Simulation summary

formula  symmetry  theory  remark  enthalpy of mixing ΔH_mix from the P6/mmm end members Be2Hf and Be2Zr [meV/atom]
Be8Hf3Zr  #69  optB86b-vdW  doubtful: it includes the strain energy of another functional's geometry  0.472